Calculated properties

α-cristobalite SiO₂(101) surface with a single-silanol density of 4.9 nm⁻², reaction O-Mn(EtCp)* + H2O + H2O → O-Mn(OH)* + EtCpH + H2O (co-reactant's ligand exchange; following O-H* + Mn(EtCp)2 → O-Mn(EtCp)* + EtCpH; the grafted Mn is bonded to one O and one OH of the surface), 1.63 nm² surface cell by RPBE//r²SCAN+rVV10 (remark: not checked against measurements) -> pre-reaction co-adsorption energy of both molecules, negative for binding -0.72 eV, reaction energy ΔE, separated reactants → separated products -0.24 eV, ΔE_rxn from the separated reactants to the adsorbed products, prior to desorption -0.61 eV, energy change on desorption of both gaseous reaction products 0.37 eV
H-terminated Ge(111) with one H per top-layer Ge atom, etch step (*Ge)GeI3 → *GeI + GeI2(g) (GeI2 leaving; once the site has reacted with 2 HI), 1.25 nm² surface cell by RPBE//r²SCAN+rVV10 (remark: r2SCAN+rVV10 missed its lab check on desorption) -> energy of reaction with the products at infinite separation -0.23 eV, desorption energy of the gaseous reaction product -0.16 eV
nickel (Ni) [Fm3̄m], (401) slab, non-reconstructed, misoriented from the (100) plane by LDA on rescaled PBEsol geometries (remark: not checked against measurements) -> γ_surf 3.1 J/m2 [lab value: Ni (Fm-3m): mean surface energy 1.82 J/m²]
Si-O acid hydrolysis of Si(OH)₃-OH by H₃O⁺(aq), extra explicit waters: 2, etchant: 1 M, mechanism: associative by B3LYP-D4/C-PCM (remark: this method missed its lab check; probably too high, as the hydronium must stay beside the bond) -> Gibbs free energy increase at 25 °C between the two points that define the ωB97M-V barrier 64.3 kJ mol⁻¹
interstitial H in amorphous In-La oxide (In:La = 5:1), mean over sites, Fermi level at the conduction band minimum, against ½H2 by HSE06 (remark: a learned potential made the glass; not checked against measurements) -> energy of formation for charge state +1 -0.80 eV, formation energy in charge state -1 (hydride configurations only for charge -1) 1.19 eV
w-aluminum nitride, Se at the N position, spin-polarized, total moment 0 μB at charge state +1 and 1 μB at charge state 0 by HISS (remark: from an extrapolated curve; such barriers missed their lab check, and real ones can be far lower) -> classical electron capture barrier at charge +1 from the configuration coordinate diagram 0.05 eV, Marcus barrier for electron capture in charge state +1 0.06 eV
TS for O penetration into the Ni/Si-terminated NiSi(010) surface, axes b < a < c, the most weakly bound atom of an adsorbed layer of 5.2 O atoms/nm² (3 per cell), with the others left on the surface, between its most stable site up to 2.15 Å deep and that 2.15 to 4.3 Å deep by rev-vdW-DF2 (remark: a whole plane shifted sideways, so it may depend on the slab's size; the saddle leads to a state with a displaced host atom) -> O height above the topmost atoms of the clean surface -1.06 Å, r(O–nearest Si) 1.72 Å, r(O–nearest Ni) 1.93 Å, distance from O to its nearest O neighbor in the adlayer 2.59 Å, net Bader charge of O -1.50 e
near-interfacial V_O in an amorphous La₂O₃/SiO₂ bilayer, both layers amorphous, 4.0 Å deep in amorphous La₂O₃ measured from interface 2, site bonded to 4 La atoms, Fermi level at its own VBM, O₂ molecules as reservoir by HSE06 (remark: one site in one model; not checked against measurements) -> formation energy for a defect charge of 0 6.47 eV, formation energy for a defect charge of -1 10.80 eV